Calculations on Li2CdSnS4 (I-42m, #121) with DFT-PBEsol yield a lowest optical phonon frequency at Γ (imaginary shown as negative) of 70.44 cm^-1.
With SevenNet-l3i5 (machine-learned potential), we obtain for CuInSe2 (R-3m, #166) a lowest optical phonon frequency at Γ (imaginary shown as negative) of 39.88 cm^-1.
With rVV10, we obtain for Ru2RhCo4Ni (P4/mmm) (remark: doubtful) a lowest optical phonon frequency at Γ (imaginary shown as negative) of 130.3 cm^-1.
With MACE-MPA-0 (machine-learned potential), we obtain for Ta6FeAl2 (P-62m) a lowest optical phonon frequency at Γ (imaginary shown as negative) of 78.37 cm^-1.
With DFT (r2SCAN), we obtain for PuSi2 (P6/mmm, #191) (remark: not the ground state; doubtful: the cell isn't fully relaxed) a lowest optical phonon frequency at Γ (imaginary shown as negative) of 93.73 cm^-1.
Calculations on KUF6 (R-3) with DFT-PBEsol yield a lowest optical phonon frequency at Γ (imaginary shown as negative) of 58.25 cm^-1.
With CHGNet 0.3.0 (machine-learned potential), we obtain for NiVF6 (R-3, #148) (remark: not the ground state) a lowest optical phonon frequency at Γ (imaginary shown as negative) of 74.03 cm^-1.
With BLYP, we obtain for NbCu2 (P6/mmm) a lowest optical phonon frequency at Γ (imaginary shown as negative) of 73.76 cm^-1.
With DFT-PBEsol, we obtain for AuSnSb (P3m1) a lowest optical phonon frequency at Γ (imaginary shown as negative) of 92.57 cm^-1.
With DFT-PBEsol, we obtain for Mn3NP (Cmcm, #63) a lowest optical phonon frequency at Γ (imaginary shown as negative) of 128.1 cm^-1.
With DFT-PBEsol, we obtain for BaSbAsO6 (P312, #149) a lowest optical phonon frequency at Γ (imaginary shown as negative) of 93.92 cm^-1, an ε∞ (isotropic average) of 3.557, a directionally averaged long-wavelength refractive index of 1.886 and an optical anisotropy Δn (ne − no) of -0.146.
Calculations on LaAgGe2Al (I-4m2, #119) with PET-OMat-S (machine-learned potential) yield a lowest optical phonon frequency at Γ (imaginary shown as negative) of 53.93 cm^-1.
Calculations on Ga8AsP3Sb4 (C2) with PET-OMAD-S (machine-learned potential) yield a lowest optical phonon frequency at Γ (imaginary shown as negative) of 52.44 cm^-1.
Calculations on an atomically thin sheet of SnS2 (+1.2% biaxial strain in its plane) with DFT (r2SCAN) yield a lowest optical phonon frequency at Γ (imaginary shown as negative) of 197.5 cm^-1.
Calculations on half-Heusler TiCoAs with DFT (LDA) yield a lowest optical phonon frequency at Γ (imaginary shown as negative) of 265.7 cm^-1.
With PET-OMat-S (machine-learned potential), we obtain for MnPt3Ni12 (P4/mmm, #123) a lowest optical phonon frequency at Γ (imaginary shown as negative) of 65.44 cm^-1.